Computed values

formula, theory, remark, "surface reaction energy ΔE, each adsorbate in its own cell [eV]"
c-[C(CH(CH3)2)CHCC(CH3)(O)CHCH]* → c-[C(CH(CH2)(CH3))CHCC(CH3)(O)CHCH]* + H* on Ru(10-15), optB88-vdW//rev-vdW-DF2, not checked against measurements, -0.34